Computed values

Within HSE06@PBE, GeSi₂ (Cm) (+2% uniaxial strain along [100]) (remark: doubtful: the step to a band edge, which was taken from another method's bands, may not hold here) is found to have a calculated band gap of 0.89 eV.